Computed values

* the gas-phase dissociation SnCl3(StBu)⁻ → SnCl2(StBu)⁻ + Cl: ωB97M-V//ωB97X-D3(BJ) (remark: not checked against measurements) dissociation energy at 0 K 2.07 eV
* gas-phase dissociation NO3⁺ (in loosely held pieces) → NO2⁺ + O, parent molecule: the neutral radical of the nitrato ligand: ωB97M-V//ωB97X-D3(BJ) (remark: not checked against measurements) dissociation energy at 0 K 0.22 eV
* the gas-phase dissociation ScH(NHMe)2⁻ → ScH(NHMe)⁻ + NHMe: ωB97M-V//ωB97X-D3(BJ) (remark: not checked against measurements) dissociation energy at 0 K 3.60 eV
* SiH₃ elimination from gaseous Te(SiH₃)₂⁺ yielding Te(SiH₃)⁺: ωB97M-V//ωB97X-D3(BJ) (remark: not checked against measurements) dissociation energy at 0 K 3.03 eV